## tetragonal Ru2CaSiGe in I4mm
SevenNet-l3i5 (machine-learned potential) results
shear modulus (Hill average): 45.06 GPa
Young's modulus (Hill average): 119.8 GPa
elastic constant C11: 196.2 GPa
elastic constant C12: 84.32 GPa
elastic constant C13: 82.61 GPa
elastic constant C33: 161.5 GPa

## trigonal ordered NbS1.25Se0.75 in P3m1
rVV10 results
remark: without LO-TO splitting
top optical phonon: 365 cm⁻¹

## trigonal ordered AlP0.875As0.125 in P3m1
DFT-PBEsol results
bulk modulus: 85 GPa

## RbTaF6 in Fm-3m, +2% uniaxial strain along [111]
DFT-PBEsol results
mean electronic relative permittivity: 1.707
long-wavelength refractive index (mean over directions): 1.306
birefringence (extraordinary less ordinary index): 0.002

## tetragonal PbGeTe4 in I422
AM05 results
volume: 30.6 Å³ per atom

## orthorhombic In3Cu2TiZr2 in Amm2
DFT-PBEsol results
volume: 18.3 Å³ per atom

## rhombohedral Sn2Pb3S3Se2 in R3m, at p = 2 GPa
DFT-r2SCAN results
change in volume: -3.341 %

## rhombohedral Bi2Zn3Ca3SbH3 in R3
PET-MAD-S 1.6+D3(BJ) (machine-learned potential) results
bulk modulus: 47 GPa

## tetragonal AuCoSr4 in P4/mmm
MACE-MPA-0 (machine-learned potential) results
volume: 36.0 Å³ per atom

## tetragonal RbCsN3I in P4212
DFT-PBEsol results
remark: doubtful
hole mass (harmonic mean over directions): 1.323 m_e

## orthorhombic Ag3SeF2 in Immm
DFT-r2SCAN results
volume: 16.8 Å³ per atom

## Ba4As9P3 in P1
DFT-r2SCAN results
remark: doubtful
hole mass (harmonic mean over directions): 0.960 m_e